TiF2Br2 in Cmmm, -1% biaxial strain in the (010) plane | LDA | atomic volume 22 Å3/atom
Ni$_{3}$PF$_{12}$ in Im$\bar{3}$m | PBE+U | magnetic moment per atom 0.3 Bohr magnetons per atom
FeNiTi$_{2}$O$_{6}$ in R3 | PBE+U | max. atomic spin moment m$_{s}$ 3.730 μ_B
BiMn2ScO6 in R3 | CHGNet 0.3.0 (machine-learned potential) | elastic tensor component C$_{44}$ 36.17 GPa | Poisson's ratio ν$_{H}$ in the Hill approximation 0.355 | v$_{L}$ (polycrystal) 5.119 km/s | aggregate shear-wave velocity V$_{S}$ 2.426 km/s | Debye temperature (elastic) 352.1 K
Mg$_{2}$ZnO$_{3}$ in P$\bar{3}$m1, biaxially strained by +2.4% in the (0001) plane, cell otherwise fixed | r²SCAN | mean nearest-neighbor separation 2.140 Å | min. O–1NN distance 2.131 Å | longest O bond length in the first coordination shell 2.165 Å
CoRuGeSi in P4mm, biaxial ε$_{∥}$ = -3%, (110) plane | LDA | atomic volume 12 Å3/atom
SnGeO$_{4}$ in Cmmm, biaxial ε$_{∥}$ = -0.5%, (001) plane | GGA-PBEsol (remark: without LO-TO splitting) | highest-frequency Γ mode without LO–TO splitting 783 cm^-1
Ga$_{3}$BSb$_{4}$ in P3m1 | PET-MAD-S 1.6 (machine-learned potential) | atomic volume 26 Å3/atom
LaTeCl in P4/nmm, -1.2% uniaxial strain along [110] | GGA-PBEsol (remark: without LO-TO splitting) | highest-frequency Γ mode without LO–TO splitting 246 cm^-1
CuBS2 in I-42d, +1% biaxial strain in the (001) plane | MACE-MPA-0 (machine-learned potential) | E$_{strain}$ 1.204 meV atom⁻¹ | average in-plane stress (tensile positive) 1.347 GPa
AlPt in P2$_{1}$3, in the unit cell of MgPt | GGA-PBEsol | mean nearest-neighbor separation 2.672 Å | mean distance d$_{avg}$ of the 7 nearest atoms from the Al site 2.690 Å
CaAl2Si2-type BaCd2As2 in P-3m1 | PET-OMAD-S (machine-learned potential) | arithmetic mean of the Voigt and Reuss shear moduli 26.00 GPa | E$_{VRH}$ 65.84 GPa | elastic tensor component C$_{11}$ 88.88 GPa | elastic tensor component C$_{12}$ 28.23 GPa | elastic tensor component C$_{13}$ 28.62 GPa | elastic tensor component C$_{33}$ 75.29 GPa